{"compound": "Tm6CoBi2", "space_group": "P-62m", "method": "r2SCAN, with independent particles", "extinction coefficient κ of the film at a wavelength of 365 nm": 2.29, "n_film(365 nm)": 2.66}
{"compound": "YB₆ (yttrium hexaboride)", "space_group": "Pm-3m", "method": "r2SCAN, with independent particles", "extinction coefficient κ of the film at a wavelength of 365 nm": 1.47, "n_film(365 nm)": 3.05}
{"compound": "SnCrKS₄", "space_group": "Pm", "method": "r2SCAN with the gap of HSE06, with independent particles", "extinction coefficient κ of the film at a wavelength of 365 nm": 0.67, "n_film(365 nm)": 3.11}
{"compound": "WO2F", "space_group": "C2/c", "method": "r2SCAN+U with the gap of HSE06, with independent particles", "extinction coefficient κ of the film at a wavelength of 365 nm": 0.53, "n_film(365 nm)": 1.73}
{"compound": "rock-salt PrN", "space_group": "Fm-3m", "method": "r2SCAN with the gap of HSE06, with independent particles", "extinction coefficient κ of the film at a wavelength of 365 nm": 0.99, "n_film(365 nm)": 2.45}
{"compound": "4Hc-tantalum diselenide", "space_group": "P6₃mc", "method": "r2SCAN, with independent particles", "extinction coefficient κ of the film at a wavelength of 365 nm": 1.23, "n_film(365 nm)": 3.31}
{"compound": "Hf₂Se (dihafnium selenide)", "space_group": "P6₃/mmc", "method": "r2SCAN, with independent particles", "extinction coefficient κ of the film at a wavelength of 365 nm": 2.00, "n_film(365 nm)": 3.07}
{"compound": "AlZrAg₂", "space_group": "Fm-3m", "method": "r2SCAN, with independent particles", "extinction coefficient κ of the film at a wavelength of 365 nm": 2.51, "n_film(365 nm)": 3.03}
{"compound": "CoHfGe", "space_group": "Pnma", "method": "r2SCAN, with independent particles", "extinction coefficient κ of the film at a wavelength of 365 nm": 2.16, "n_film(365 nm)": 2.98}
{"compound": "Y₆SbO₁₂", "space_group": "R-3", "method": "r2SCAN, with independent particles", "extinction coefficient κ of the film at a wavelength of 365 nm": 0.00, "n_film(365 nm)": 1.93}
{"compound": "Ga₃ZnY₄", "space_group": "Pmm2", "method": "r2SCAN, with independent particles", "extinction coefficient κ of the film at a wavelength of 365 nm": 1.71, "n_film(365 nm)": 2.23}
{"compound": "ZrSc₃N₄", "space_group": "Cmmm", "method": "r2SCAN, with independent particles", "extinction coefficient κ of the film at a wavelength of 365 nm": 0.93, "n_film(365 nm)": 2.79}
{"compound": "Ba2CaCu2HgO6", "space_group": "P4/mmm", "method": "r2SCAN with the gap of HSE06, with independent particles", "extinction coefficient κ of the film at a wavelength of 365 nm": 0.57, "n_film(365 nm)": 1.68}
{"compound": "Sc₅Se₃", "space_group": "Pnma", "method": "r2SCAN, with independent particles", "extinction coefficient κ of the film at a wavelength of 365 nm": 1.66, "n_film(365 nm)": 1.76}
{"compound": "CuZn2AlS4", "space_group": "I-42m", "method": "r2SCAN+rVV10 with the gap of HSE06, with independent particles", "extinction coefficient κ of the film at a wavelength of 365 nm": 0.06, "n_film(365 nm)": 2.66}
{"compound": "Sr₃Ge₆O₉N₄", "space_group": "P3", "method": "r2SCAN with the gap of HSE06, with independent particles", "extinction coefficient κ of the film at a wavelength of 365 nm": 0.00, "n_film(365 nm)": 1.89}
{"compound": "Rh₂SrB₂", "space_group": "Fddd", "method": "r2SCAN, with independent particles", "extinction coefficient κ of the film at a wavelength of 365 nm": 2.13, "n_film(365 nm)": 2.10}